Simulation summary

1. pristine Rh(111), ordered monolayer of the phosphonic acid C7H9O3P (R-PO(OH)2 → RPO3H* + ½ H2, R = benzyl), coverage 4.02 molecules nm⁻², 2 per surface cell: rev-vdW-DF2 average number of molecule–surface bonds 2 per molecule, mean bonding distance between oxygen in the molecule and rhodium in the surface 2.13 Å
2. interstitial H near the interfaces of ZrO2 on an interfacial SiO2 layer on Si(001), 4.9 Å into amorphous ZrO2 from interface 2 = first SiO2/ZrO2 boundary, +1 state bonded to 1 O, -1 state bonded to 3 Zr: HSE06 (remark: one site in one model; this method missed its lab check) Et − Ev (+1/-1), Si 0.29 eV, trap depth below the Si conduction band, +1/-1 transition 0.83 eV, +1/-1 trap level above the valence band edge of amorphous SiO2 3.80 eV, thermodynamic transition level (+1/-1), energy below the conduction band minimum of amorphous SiO2 3.68 eV, +1/-1 trap level above the valence band edge of amorphous ZrO2 3.50 eV, thermodynamic transition level (+1/-1), energy below the conduction band minimum of amorphous ZrO2 1.56 eV
3. zinc-blende indium(III) phosphide (space group F-43m, no. 216), vanadium-on-indium substitution, minimum-energy configuration at every charge state: HSE06 principal value of the isotropic elastic dipole tensor, P, for q = 0 (positive = expansive) -4.2 eV
4. elementary step AlCl2(ads) + CuI(ads) → AlCl2I(ads) + Cu(ads) on θ-CuAl2(101) (Al/Cu termination): harmonic transition-state theory on rev-vdW-DF2 (remark: this method missed its lab check on barriers; the saddle is only one stage's, and another may be higher; DFT didn't follow the whole path) log10 of the forward rate constant in s⁻¹ at 200 °C, per site at unit coverages 9.8, log10 of the forward rate constant in s⁻¹ at 300 °C, per site at unit coverages 10.1, log10 of the forward rate constant in s⁻¹ at 400 °C, per site at unit coverages 10.4, log10 kb (s⁻¹ per site, unit coverages) at 300 °C 10.8